Simulation summary

| compound | space group | system | measured | functional | remark | result |
|---|---|---|---|---|---|---|
| HgLi2GeS3Se | Cm | - | - | DFT-HSE06 | doubtful | harmonic average of the effective mass of holes over crystal directions 0.639 m0 |
| As2S2Se | R3m | +1% biaxial strain in (0001), no Poisson relaxation | - | PBEsol+D3 | - | harmonic average of the effective mass of holes over crystal directions 0.483 m0 |
| lead tetroxide (Pb3O4) | Pbam | - | - | DFT-PBEsol | - | harmonic average of the effective mass of holes over crystal directions 0.429 m0 |
| Sn2SrBaCl12 | R-3m | - | - | DFT-PBEsol | - | harmonic average of the effective mass of holes over crystal directions 2.848 m0 |
| MoZnBa2O6 | Fm-3m | - | - | EV93 | doubtful | harmonic average of the effective mass of holes over crystal directions 0.897 m0 |
| ordered In0.6Al0.4P | R3m | -3% biaxial strain parallel to (11-20) | - | DFT-PBEsol | - | harmonic average of the effective mass of holes over crystal directions 0.252 m0; E(ε) − E(0) 18.97 meV per atom; average in-plane stress (tensile positive) -4.377 GPa |
| cadmium orthostannate (Cd2SnO4) | Fddd | - | - | DFT (LDA) | - | harmonic average of the effective mass of holes over crystal directions 2.734 m0 |
| WGeO4 | Pnna | +1% biaxial strain in the (001) plane | - | DFT-PBEsol | doubtful | harmonic average of the effective mass of holes over crystal directions 2.710 m0 |
| CHI3 | P63 | at 3 GPa | - | optPBE-vdW | - | harmonic average of the effective mass of holes over crystal directions 0.626 m0 |
| C3H3BrN2O3 | P21/m | -1% biaxial strain parallel to (001) | - | DFT (LDA) | doubtful | harmonic average of the effective mass of holes over crystal directions 2.813 m0 |
| rocksaline WMgN2 | - | +2% biaxial strain parallel to (0001) | - | MN12-L | - | harmonic average of the effective mass of holes over crystal directions 0.359 m0 |
| germanium-III | - | +0.5% biaxial strain parallel to (001) | unstrained Ge (Fd-3m): hole mass 0.3 m_e (density-of-states) | DFT-PBEsol | - | harmonic average of the effective mass of holes over crystal directions 0.264 m0; E(ε) − E(0) 0.473 meV per atom; average in-plane stress (tensile positive) 0.759 GPa |
| Bi2PbTe2Se2 | P2/m | uniaxially strained by +3% along [100] | - | revTPSS | - | harmonic average of the effective mass of holes over crystal directions 0.238 m0 |
| MnAgKCl6 | P312 | - | - | DFT-r2SCAN | doubtful | harmonic average of the effective mass of holes over crystal directions 4.458 m0 |
| Zn4CdMgS6 | Cm | - | - | DFT-PBEsol | - | harmonic average of the effective mass of holes over crystal directions 0.465 m0 |
| monoclinic tetrathiafulvalene (C6H4S4) | - | +1.5% biaxial strain in (001), no Poisson relaxation | - | r²SCAN+D3(BJ) | - | harmonic average of the effective mass of holes over crystal directions 2.277 m0 |